Task: estimate the DFT (LDA) result for MgZrN2 (Pnma) (remark: doubtful: it includes the strain energy of another functional's geometry).
Answer: formation energy -1.6 eV/atom

Q: What does DFT-PBEsol give for Nb5MoN6 (P-31m)?
A: The formation energy is -1.1 eV/atom.

Task: estimate the MACE-MPA-0 (machine-learned potential) result for In3AlP2SbAs (Cm).
Answer: formation energy -0.2 eV/atom

Q: What does mBEEF give for MgScS2 (R-3m) (remark: doubtful: it includes the strain energy of another functional's geometry)?
A: The formation energy is -1.7 eV/atom.

Task: estimate the PET-OMat-S (machine-learned potential) result for ordered Zr0.25Ti0.75V2N (I4mm).
Answer: formation energy -0.9 eV/atom

Q: What does DFT-r2SCAN give for ordered Mg0.5Zn0.5Al2O4 (Amm2)?
A: The formation energy is -3.0 eV/atom.

Q: What does DFT-r2SCAN give for ordered Hf0.5Zr1.5Pt2AlBi (C2)?
A: The formation energy is -1.0 eV/atom.

Task: estimate the PET-OMAD-S (machine-learned potential) result for NbI3Br (C2/m) (remark: doubtful: it includes the strain energy of another functional's geometry).
Answer: formation energy -0.7 eV/atom

Task: estimate the DFT-PBEsol result for KInO2 (P63/mmc).
Answer: formation energy -1.6 eV/atom

Q: What does optB88-vdW give for Ti3Fe3AsP2 (P-62m) (remark: doubtful: it includes the strain energy of another functional's geometry)?
A: The formation energy is -0.9 eV/atom.

Task: estimate the DFT (LDA) result for La2Pt2GaGe5 (Amm2) (remark: doubtful: it includes the strain energy of another functional's geometry).
Answer: formation energy -0.8 eV/atom

Q: What does DFT (LDA) give for HfTiSnS6 (Cm)?
A: The formation energy is -1.2 eV/atom.